Calculated properties

gaseous CCl2, name: dichloromethylene / binary-encounter-Bethe (BEB) theory on Hartree-Fock orbitals with an ωB97M-V threshold (remark: not checked against measurements) / electron-impact ionization rate coefficient (Maxwellian electrons, kT = 2 eV): 1.6e-16 m³/s / electron-impact ionization rate coefficient (Maxwellian electrons, kT = 3 eV): 1.4e-15 m³/s / electron-impact ionization rate coefficient (Maxwellian electrons, kT = 5 eV): 9.5e-15 m³/s / electron-impact ionization rate coefficient (Maxwellian electrons, kT = 10 eV): 5.2e-14 m³/s
Ru(0001) slab with an ordered (2×2) overlayer of O adatoms in threefold hcp positions (¼ monolayer), Cl atom (bonded to 3 Ru of the surface; one of 2 alike) of reacted Cl2 (split into 2 × Cl (on Ru)), θ = 0.99 nm⁻² / r2SCAN ΔSCF on r2SCAN+rVV10 geometries (remark: not checked against measurements; other products may be lower) / core-level Cl 2p3/2 binding-energy shift (relative to Cl bonded to Cl in gaseous Cl2, after adding the adsorbate-free surface's work function): -4.21 eV / initial-state part of the Cl 2p3/2 shift (relative to Cl bonded to Cl in gaseous Cl2, after adding the adsorbate-free surface's work function): -0.29 eV / final-state (screening) part of the Cl 2p3/2 shift (relative to Cl bonded to Cl in gaseous Cl2, after adding the adsorbate-free surface's work function): -3.92 eV
hydroxylated monoclinic HfO2(-111), with 2.3 terminal OH and 2.3 bridging OH per nm², surface O atom (bonded to 2 Hf, and to Si of the adsorbate; 0.5 Å below the adsorbate-free surface's top heavy atom) beside reacted Si2Cl6 (split into Cl5Si2 (on Hf and O) and Cl (on Hf)), coverage 0.76 per nm² / r2SCAN+rVV10 (remark: other products may be lower) / shortest bond length O-Hf: 2.18 Å / longest bond length O-Hf: 2.21 Å / bond length O-Si (to the adsorbate): 1.62 Å
gaseous HCS, name: thioformyl radical / ωB97M-V//ωB97X-D3(BJ) / S 3p share of the extra electron's orbital in the relaxed anion: 49 % / C 2p share of the extra electron's orbital in the relaxed anion: 33 % / C 2s share of the extra electron's orbital in the relaxed anion: 9 % / share of the extra electron's orbital in the relaxed anion that lies outside the free atoms' occupied shells: 5 % / root-mean-square radius of the extra electron's orbital in the relaxed anion: 1.8 Å
khatyrkite (copper dialuminide) / r2SCAN+rVV10//rev-vdW-DF2 in VASP / formation energy: -0.16 eV per atom; vs measured: formation enthalpy -9.75 kcal/mol (298 K)
gaseous Se(NEtMe)(OH), name: (ethylmethylamido)(hydroxo)selenium / ωB97M-V//ωB97X-D3(BJ) (remark: not checked against measurements) / vertical ionization energy: 8.56 eV / adiabatic electron affinity: 0.23 eV / anion vertical detachment energy: 2.03 eV
Cu on Mo's site in amorphous Mo2C, mean over sites / PBEsol on r2SCAN geometries (remark: not checked against measurements; a learned potential made the glass; some hops end in hardly any well; sites were chosen for an easy hop of the host's atom) / barrier to hop into a neighbouring Mo vacancy: 0.45 eV / activation energy of the vacancy hop relative to Mo's own (barrier difference less binding): -0.60 eV
MoO2I2* dissociation to MoOI2* + O* at the (321) surface of molybdenum / harmonic transition-state theory on optB88-vdW//rev-vdW-DF2 (remark: the same calculation in rev-vdW-DF2 missed its lab check on barriers; a bond is so stretched that an adsorbate may be little more than its pieces; it probably has a faster way to split; further bonds break past the saddle) / log10 of the backward rate constant in s⁻¹ (300 °C, per site at unit coverages): 5.1